1. Ac2MnO5 (space group Pnma), (001) surface: r2SCAN surface energy γ 0.77 J/m2
2. BCu₂GaS₄ (space group #121): HSE06 calculated E_g^dir 1.87 eV, calculated electronic band gap E_g with SOC included 1.86 eV